When the (10$\bar{1}$0) face of Hf$_3$RhAu$_2$Al$_3$ [P$\bar{6}$2m] (t$_{film}$ = 11.5 Å) is calculated with r²SCAN, the density of states within about 0.2 eV of the Fermi level is 0.447 states/eV per atom.